{"compound": "La interstitial in a-ZrSiO4", "system": "charge state +3, EF at midgap, averaged over the lowest-energy site of each cell", "method": "r2SCAN", "remark": "not checked against measurements; a learned potential made the glass", "dissolution energy relative to bulk La [eV]": -5.88, "formation energy with μ_La set to the energy of an isolated La atom [eV]": -9.81}
{"compound": "MoOCl3(ads) → MoCl3(ads) + O(ads) on Mo(110) at a B precoverage of 23.2 nm⁻²", "system": "surface cell area 1.12 nm²", "method": "harmonic transition-state theory on RPBE//rev-vdW-DF2", "remark": "the barrier may be too high, as the path starts above the reactants' lowest state; may be too fast, as any rise to the separated fragments isn't counted", "base-10 logarithm of the forward reaction rate constant in s⁻¹ at 200 °C": 4.6, "base-10 logarithm of the forward reaction rate constant in s⁻¹ at 300 °C": 6.2, "base-10 logarithm of the forward reaction rate constant in s⁻¹ at 400 °C": 7.4, "log10 of the reactive sticking probability at 300 °C": -1.2}
{"compound": "Si-precovered Ru(0001) (11.8 Si per nm²) with adsorbed RuCl4", "system": "surface cell area 1.02 nm²", "method": "rev-vdW-DF2", "remark": "this method missed its lab check on clean surfaces; it may split as it lands; the layer has a lower arrangement that the search missed", "adsorption energy, with more negative values meaning stronger binding [eV]": -5.38, "adsorption energy penalty vs. the clean surface (positive = weaker binding) [eV]": 0.78}
{"compound": "SiH3N(CH3)2* → SiH2N(CH3)2* + H* step on CoSi2(111) with Si termination and 3.4 EtCp per nm² preadsorbed", "system": "surface cell area 1.49 nm²", "method": "harmonic transition-state theory on rev-vdW-DF2", "remark": "this method missed its lab check on clean surfaces' barriers; the layer has a lower arrangement that the search missed; the barrier may be too high, as the path starts above the reactants' lowest state; may be too fast, as any rise to the separated fragments isn't counted", "base-10 logarithm of the forward reaction rate constant in s⁻¹ at 200 °C": -8.1, "base-10 logarithm of the forward reaction rate constant in s⁻¹ at 300 °C": -5.0, "base-10 logarithm of the forward reaction rate constant in s⁻¹ at 400 °C": -2.7, "base-10 logarithm of the reaction probability per incident gas molecule at 300 °C, if not blocked by the layer": -18.0}
{"compound": "the transition state of the gas-phase protolysis SiCl(CH3)3 + HI → SiClI(CH3)2 + CH4", "system": "singlet path", "method": "ωB97X-D3(BJ)", "length of the Si-C bond being cleaved [Å]": 2.13, "Si–C Mayer BO (bond being broken)": 0.61, "length of the H-I bond being cleaved [Å]": 2.15, "H–I Mayer BO (bond being broken)": 0.37, "bond-forming Si···I distance [Å]": 3.13, "MBO of the forming Si–I bond": 0.32}
{"compound": "IrCl(CO)3* → Ir(CO)3* + Cl* on Ir(111) precovered with 5.8 CH3/nm²", "system": "surface cell area 1.03 nm²", "method": "harmonic transition-state theory on r²SCAN+rVV10//rev-vdW-DF2", "remark": "the same calculation in rev-vdW-DF2 missed its lab check on clean surfaces' barriers; an adsorbed state may be short-lived; no saddle, as the path falls straight to the products; may be too fast, as any rise to the separated fragments isn't counted", "base-10 logarithm of the forward reaction rate constant in s⁻¹ at 200 °C": 11.0, "base-10 logarithm of the forward reaction rate constant in s⁻¹ at 300 °C": 11.3, "base-10 logarithm of the forward reaction rate constant in s⁻¹ at 400 °C": 11.5}
{"compound": "β-Si3N4(0001) with 6.0 F and 6.0 NH per nm²", "system": "recoil ejection of NH from the surface, kick 25° from the outward normal at a random open azimuth to the group NH as a whole, which has 2 N-Si bonds to the surface and whose N lies 1.32 Å below the highest atom, 1.50 nm² cell at 0 K", "method": "HSE06 on r²SCAN geometries", "remark": "not checked against measurements", "single-point removal energy of neutral NH with no geometry optimization [eV]": 7.58}
{"compound": "bare Ta(110)", "system": "surface Ta atom (bonded to 10 Ta, and to 6 C of the adsorbate; 0.2 Å above the adsorbate-free surface's top heavy atom) beside intact adsorbed aniline, coverage 0.81 per nm²", "method": "PBEsol ΔSCF on r²SCAN+rVV10 geometries", "remark": "its lab check passed, but had no case like this", "Ta 4f7/2 binding energy (referenced to the Fermi level, calibrated to one measured line) [eV]": 22.65, "ΔBE(Ta 4f7/2) vs. the substrate peak [eV]": 1.08}
{"compound": "clean m-HfO2(-111)", "system": "reaction Hf(acac)4* + 4 H* (on O) → Hf vacancy holding 4 H + Hf(acac)4(g) at a top Hf atom (originally bonded to 6 O), 1.31 nm² surface cell", "method": "HSE06-D3(BJ)//r²SCAN+rVV10", "remark": "not checked against measurements; a state may be metastable; crowded by its periodic images", "desorption energy of the volatile etch product [eV]": 4.39}
{"compound": "hexagonal La2O3", "space_group": "#164", "system": "Mn replacing La, charge 0, spin 2, about C1 symmetry, nucleus: Mn with 4 O at 1.89 to 1.93 Å, part of the defect and with the most spin", "method": "r²SCAN on HSE06 geometries", "remark": "not checked against measurements", "⁵⁵Mn NQCC (eQV_zz/h) [MHz]": 77.0}
{"compound": "InAl3As4", "space_group": "P-43m", "system": "Ga on In's site, an ordered alloy", "method": "HSE06", "only thermodynamically stable charge state [e]": 0.00}
{"compound": "Cu", "space_group": "#225", "system": "Al-Mo complex formed by replacing two Cu atoms with one Al and one Mo, 108-site supercell, pair separation 2.64 Å, lattice-site separation 2.53 Å, 4 common host neighbors", "method": "r2SCAN", "relaxation volume difference ΔΩ_rel (pair minus sum of isolated defects) [Å³]": 0.5, "maximum displacement d_max of the host atoms [Å]": 0.07, "Bader charge on Al [e]": 1.74, "shortest aluminum-copper distance [Å]": 2.49, "off-center displacement of Al [Å]": 0.07, "Bader charge on Mo [e]": 0.25}
{"compound": "ordinary Al–O bond near the interface between the Al2SiO5 film and the GaN(0001) surface", "system": "1.1 Å into the amorphous Al2SiO5 from interface 2, the N face, (000-1), of GaN against Al2SiO5, total charge 0, reaction: Al-O + H2 → Al-H + H-O", "method": "r²SCAN+rVV10", "remark": "one path at one site in one model; the bonds that change differ from those named; the products have a lower arrangement; not checked against measurements", "relative energy of the final state (zero: separated neutral site and H2 gas molecule) [eV]": 2.03}
{"compound": "oxidation of the Al–As bond in the AlAs cluster model AlCl2(H2O)-AsH2 by H2O2 in aqueous solution", "system": "pathway other than the lowest located, oxidation via two or more elementary steps, 3 additional waters treated explicitly, 1 molar etchant", "method": "r²SCAN-D4/SMD//B3LYP-D4", "remark": "this method missed its lab check; the metal has fewer neighbors than in many solids, so may react far more easily than its film; the metal may hold too few waters; ωB97M-V's barriers on metals are below measured ones", "overall free-energy barrier ΔG‡ (25 °C, largest climb from the reactants or any earlier minimum) [kJ mol⁻¹]": 13.5}
{"compound": "amorphous In-Ga-Zn oxide (In:Ga:Zn = 2:1:2)", "system": "O atom (bonded to 1 In and 3 Zn; 3.11 Å from the defect) at an O vacancy holding one H (charge -1; as H on metal; the missing O was bonded to 2 In and 2 Zn; nearest metals In at 2.0 Å, Zn at 2.0 Å, In at 2.1 Å, Zn at 2.3 Å and Ga at 3.4 Å)", "method": "LAK on r²SCAN geometries", "remark": "such values missed their lab check; a learned potential made the glass; it may ionize in a larger cell; metals trap two of the electrons, and in HSE06 such forms are almost never as stable as charge +1", "electric quadrupole coupling constant C_Q of the O-17 nucleus [MHz]": -2.81}
{"compound": "Al-substituting Ni at the [001] symmetric tilt Σ5 (310) grain boundary in CsCl-type IrAl", "system": "Al substitutional site, 1.3 Å off the boundary plane, 1 solute/0.85 nm²", "method": "r2SCAN", "remark": "not checked against measurements", "E_seg relative to a substitutional site in bulk IrAl (negative if bound) [eV]": -0.28}
{"compound": "gas-phase proton-transfer reaction WO(CH3O)Cl3 + CH3OH → WO(CH3O)2Cl2 + HCl", "method": "ωB97M-V//ωB97X-D3(BJ)", "remark": "this method missed its lab check on activation energies", "enthalpy of activation at 298 K (singlet pathway, from separated reactants) [kJ mol⁻¹]": -12.8}
{"compound": "clean (10-10) surface of GaN", "system": "N atom (in C4H13N2Si; bonded to 2 C and Si) of reacted SiH(NMe2)3 (split into C4H13N2Si (on Ga and N) and C2H6N (on Ga)), surface coverage 1.01 nm⁻²", "method": "HSE06 ΔSCF on r²SCAN+rVV10 geometries", "remark": "not checked against measurements; other products may be lower", "N 1s CLS (ref.: N bonded to 2 C and Si in SiH(NMe2)3 gas) [eV]": -0.11}
{"compound": "the reaction C2H5* → C2H4* + H* on Al/Cu-terminated θ-CuAl2(101)", "method": "rev-vdW-DF2", "length of the breaking C-H bond in the transition state [Å]": 1.70, "imaginary frequency of the transition state (magnitude, rigid slab) [cm⁻¹]": 677, "net Bader charge of the adsorbate at the transition state [e]": -0.75, "ZPE difference between transition state and initial state [eV]": -0.15}
{"compound": "cubic zinc-blende GaN with 12.5% of the cations substituted by Li and 12.5% by Ta", "system": "cell and ions relaxed to zero stress, single Ga36Li6Ta6N48 SQS cell", "method": "r²SCAN+rVV10", "effective number of nearest neighbors of N": 3.9, "average bond length of N [Å]": 1.955}
{"compound": "h-BN", "space_group": "#194", "system": "complex of Mg replacing B and Si replacing B, at the measured lattice, charge +1, spin 1/2, about C1 symmetry, nucleus: Mg with 4 N at 1.92 to 2.19 Å, part of the defect, 2.0 Å from the atom with the most spin", "method": "DD-PBE0 on HSE06 geometries", "²⁵Mg quadrupolar coupling constant CQ [MHz]": 11.6, "Voronoi spin population of the atom [electrons]": 0.003}
{"compound": "reactant complex of the gas-phase abstraction Cu(Me-amd) + OH → Cu(CH3NC(CH3)NCH2) + H2O", "system": "doublet; Me-amd: N,N'-dimethylacetamidinate", "method": "ωB97X-D3(BJ)", "r(C–H) of the scissile bond [Å]": 1.10, "MBO of the C–H bond that breaks in the reaction": 0.97, "oxygen–hydrogen distance for the bond that the reaction forms [Å]": 4.32, "Mayer bond index of the O-H bond that the reaction creates": 0.00}
{"compound": "initially bare W(110), then modified (added H: 10.6 per nm²)", "system": "recoil ejection of WH from the surface, kick along the outward normal to the group WH as a whole with ligands that it shared with its neighbours, which has 10 W-W, 2 W-H and 2 H-W bonds to the surface and whose W lies 1.06 Å below the highest atom, 0.85 nm² cell at 0 K", "method": "r²SCAN+rVV10 on r²SCAN geometries", "remark": "the same calculation in r2SCAN missed its lab check on differences between elements' cohesive energies", "single-point removal energy of neutral WH with no geometry optimization [eV]": 11.11}
{"compound": "monoclinic ZrO2", "space_group": "P21/c", "system": "Nb on Zr's site next to a vacancy of O, charge -1, spin 1, on the O site with 4 Zr at a mean 2.21 Å, about C1 symmetry, nucleus: Zr with 7 O at 2.05 to 2.29 Å, 3.43 Å from the atom with the most spin", "method": "r²SCAN on HSE06 geometries", "remark": "hardly checked against measurements for such a metal; the isotropic part lacks core polarization; in a test radical the isotropic part was over 25% off the all-electron value", "⁹¹Zr anisotropic hyperfine coupling constant b (A∥ = a + 2b) [MHz]": 0.21}